## Cs2KMoBr3F3 [Fmm2, No. 42]
HSE06 results
⟨dNN⟩ for F: 2.035 angstrom

## Nb3Ru [Fm-3m, No. 225]
PBEsol+DMFT results
largest screened d-shell local moment in the paramagnetic phase: 0.118 μ_B
largest instantaneous d-shell moment m_inst: 1.727 μ_B
quasi-particle mass in units of the bare band mass: 1.116

## ordered Ge0.5Si2.5C [Amm2, No. 38]
HSE06 results
cell volume per atom: 15.0 Å³ per atom

## B3PAsSb [P3m1, No. 156], 4 GPa
GW (G0W0@PBEsol) results
theoretical min. direct gap: 2.260 eV

## Li3UO4 [I4/mmm]
LDA+U results
magnetic moment per atom: 0.12 Bohr magnetons per atom

## half-Heusler MgAuSn [F-43m, No. 216]
LDA (VWN) results
DOS within ~0.2 eV of EF: 0.347 states/eV per atom
mean magnitude of the group velocity on the Fermi surface: 9.840 10⁵ m/s

## LaAuSe2 [Pnnm, No. 58]
r2SCAN results
remark: doubtful
directional harmonic mean hole mass ⟨1/mh*⟩⁻¹: 0.727 m_0

## YCu2Al3 [P6/mmm, No. 191]
PET-OMat-S (machine-learned potential) results
G_VRH: 63.88 GPa
Hill Young's modulus EH: 156.3 GPa
elastic stiffness coefficient c11: 161.9 GPa
elastic stiffness coefficient c12: 45.36 GPa
elastic stiffness coefficient c13: 61.92 GPa
elastic stiffness coefficient c33: 192.0 GPa

## YPd2CuGa2 [P-3m1, No. 164]
optB88-vdW results
enthalpy of formation: -0.64 eV per atom

## BeZn2S3 [P3m1, No. 156], 1 GPa
HSE06 results
theoretical band-gap energy: 4.00 eV

## ZnPbHg2SeTe3 [Pmm2, No. 25]
r²SCAN-L results
remark: doubtful: it relaxed to a cell whose proportions differ from the given one's by over 8%
theoretical min. direct gap: 0.363 eV

## Sc4Sb3As [Pm-3m]
PBEsol results
transverse wave speed cT in a polycrystalline solid: 2.704 km s⁻¹
elastic Debye temperature θD: 313.4 K

## C3Si4Ge7 [R3m, No. 160]
PBEsol results
theoretical band-gap energy: 0.00 eV

## CaAl2Se4 [I422, No. 97]
PET-OMat-S+D3(BJ) (machine-learned potential) results
elastic stiffness coefficient c44: 26.68 GPa
Poisson's ratio (Voigt–Reuss–Hill average): 0.249
longitudinal sound speed in the polycrystalline material: 4.118 km s⁻¹
transverse wave speed cT in a polycrystalline solid: 2.380 km s⁻¹
elastic Debye temperature θD: 271.7 K

## TiSn3S3Se5 [P3m1, No. 156], [1-100] axis strained uniaxially by +1.6%
PET-MAD-S 1.6+D3(BJ) (machine-learned potential) results
energy relative to the unstrained structure: 1.915 meV per atom
σ (uniaxial, tension positive): 1.568 GPa

## InGa6N7 [R3m, No. 160]
HSE06 results
theoretical band-gap energy: 1.88 eV